First-principles data

formula	symmetry	system	theory	result
CaMg6Sc	P-6m2	-	WC	DOS within ~0.2 eV of E$_F$ 0.820 states/eV per atom
Lu3C	Immm	on the lattice of Y3C	HSE06	DOS within ~0.2 eV of E$_F$ 0.939 states/eV per atom; average v$_F$ 2.071 10⁵ m/s
tetragonal Ti$_3$FeAl$_4$	No. 123	-	PBEsol	DOS within ~0.2 eV of E$_F$ 0.957 states/eV per atom; polycrystalline shear modulus in the Voigt-Reuss-Hill approximation 78.78 GPa; VRH Young's modulus 196.9 GPa; elastic constant C$_{11}$ 221.7 GPa; elastic constant C$_{12}$ 78.20 GPa; elastic constant C$_{13}$ 104.6 GPa
orthorhombic TaNbMo$_2$P$_4$	No. 38	-	HSE06	DOS within ~0.2 eV of E$_F$ 0.375 states/eV per atom